Calculated properties

compound; symmetry; case; theory; remark; result
Mg3In2SnO8; Cm; neutral Mg-on-In antisite (site 1 of 2), 28-atom cell, from the pure elements; r²SCAN; -; formation energy 0.27 eV
intermetallic VW; -; (001) surface slab, ~9 Å thick ({110} of the parent cubic lattice), outermost V replaced by Hf; DFT-LDA; -; work function 4.86 eV
MgZnSn2P4O16; C2/m; -; GGA-PBEsol; -; formation energy -2.19 eV/atom
ScHfN2; R-3m; neutral Hf vacancy, 28-atom cell, from the pure elements; r²SCAN+rVV10; doubtful: it includes the strain energy of another functional's geometry; formation energy 3.48 eV
SrYAgSSe2; Cmcm; (110) surface plane, thickness t = 7.8 Å; r²SCAN+rVV10; -; ionization potential 5.30 eV
Hf2MoRu; P4/mmm; -; PBEsol+DMFT; -; "largest lasting moment of a d shell in the paramagnet 0.197 μB; largest instantaneous moment of a d shell 1.773 μB; mass enhancement of the quasiparticles 1.108"
Au3SbBi2; Cmcm; -; r²SCAN; -; "lattice constant a 13.68 Å; lattice constant b 7.825 Å; lattice constant c 5.592 Å; density 12.55 g/cm³; mean distance to the nearest neighbour 2.881 Å; shortest distance between two atoms 2.796 Å"
K3Au3As2; R-3m; Mg substituting for Au, 1 in 12; WC; doubtful: it includes the strain energy of another functional's geometry; substitution energy 0.06 eV
Ba2Pd6SiP; R-3m; neutral silicon antisite on the palladium site, relative to the pure elements, supercell of 30 atoms; r²SCAN+SOC; doubtful: it includes the strain energy of another functional's geometry; formation energy 1.05 eV
In3Al2P4As; Imm2; (010) surface plane, thickness t = 8.1 Å; r²SCAN+SOC; doubtful: it includes the strain energy of another functional's geometry; surface energy 0.79 J/m2
intermetallic Mg2Rh; I4/mcm; -; r²SCAN; -; density of states within about 0.4 eV of the Fermi level 0.392 states/eV per atom
HfZr4C2N3; I4mm; tantalum dopant on a zirconium site (site 3 of 4), 1 out of 20; BEEF-vdW; doubtful: it includes the strain energy of another functional's geometry; substitution energy 0.62 eV
magnesium zinc nitride MgZn2N2; P-3m1; -; PET-OMat-S (machine-learned potential); -; volume 11.2 Å³/atom
BaLaS2F; P4/nmm; -; PET-MAD-S 1.6 (machine-learned potential); -; formation energy -3.00 eV/atom
alpha-PbO2-type SnO2; Pbcn; Ru substituting for Sn, 1 in 8; GGA-PBEsol; -; theoretical gap between filled and empty levels 0.000 eV
FePt4Pd; P4/mmm; (110) surface, 3.9 Å film; r²SCAN; -; "density of states within about 0.2 eV of the Fermi level 1.005 states/eV per atom; spin polarisation near the Fermi level -37.33 %; largest spin moment on one atom 3.610 μB"